DFT results

- Al₃Ga₃NiCoPt₂ in Pm: r2SCAN meta-GGA (remark: doubtful: it includes the strain energy of another functional's geometry) alloy formation enthalpy from the Pm parent compounds Pt₂Ni₂Ga₃Al₃ and Pt₂Co₂Ga₃Al₃ -4.601 meV/atom